DFT results

We ran DFT-PBE on AuAlTe2 (space group R3m, rhombohedral) and found that its formation energy is -0.12 eV/atom.